* orthorhombic Pd5Zn (No. 65): PBEsol (remark: without LO-TO splitting) highest optical phonon frequency at Γ 225 1/cm
* trigonal LaMnAsO6 (No. 149), constrained to the LaMnSbO6 lattice: PBEsol (remark: without LO-TO splitting) highest optical phonon frequency at Γ 659 1/cm
* rhombohedral InBiTe2 (No. 166): r2SCAN (remark: without LO-TO splitting) highest optical phonon frequency at Γ 104 1/cm
* trigonal ZrSnSe3Te (No. 156), constrained to the ZrTiSe3Te lattice: r2SCAN+rVV10 (remark: without LO-TO splitting) highest optical phonon frequency at Γ 271 1/cm